1. alpha-cristobalite SiO$_{2}$ (101) surface, single silanol coverage 4.9 /nm², reaction Hf-O-H* + LaCp3 → Hf-O-La(C5H5)2* + CpH (next cycle's ligand exchange; following O-H* + HfCl4 → O-HfCl3* + HCl and then O-HfCl3* + H2O → O-HfCl2(OH)* + HCl and then O-HfCl2(OH)* + H2O → O-HfCl(OH)2* + HCl and then O-HfCl(OH)2* + H2O → O-Hf(OH)3* + HCl; the grafted Hf is bonded to one O and one OH of the surface), surface cell area 1.63 nm²: RPBE//r2SCAN+rVV10 (remark: r2SCAN+rVV10 missed its lab check on barriers) E$_{a}$ from the adsorbed state 0.56 eV, ΔE$_{TS}$ with reactants at infinite separation as reference 0.74 eV, E$_{a}$,rev (from adsorbed products) 0.68 eV, overall reaction barrier, maximum energy rise from any state to a subsequent state, including product desorption 0.74 eV
2. (111)-oriented silicon in which every top surface atom carries one H atom, etch step (*Si)SiH(OH)2 + HCl(g) → *SiH + SiHCl(OH)2(g) (HCl breaking the last Si-Si back bond), 1.15 nm² supercell: HSE06-D3(BJ)//r2SCAN+rVV10 with a CCSD(T) cluster correction (remark: r2SCAN+rVV10 missed its lab check on barriers) E$_{a}$ (from the adsorbed state) 1.54 eV, saddle-point energy relative to the separated-reactant asymptote 1.27 eV, E$_{a}$,rev (from adsorbed products) 2.35 eV